Computed values

Calculations on a Zn atom (with a share of the trapped electrons; neighbours O at 1.96, 1.97 and 1.97 Å; nearest metal In at 2.73 Å; 2.45 Å from the defect) at interstitial H (charge -1; as a hydroxyl; nearest metals Zn at 2.4 Å, Zn at 2.6 Å, In at 2.8 Å, In at 2.8 Å and In at 2.9 Å) in InGaZnO4 in the amorphous state with LAK ΔSCF on r2SCAN geometries (remark: not checked against measurements; a learned potential made the glass; it may ionize in a larger cell; metals trap two of the electrons, and in HSE06 such forms are almost never as stable as charge +1; without the cell's charged background, about 0.2 eV higher per unit of positive charge) yield a core-electron binding energy shift ΔCEBE of Zn 2p from the Zn mean in the defect-free film of -0.81 eV.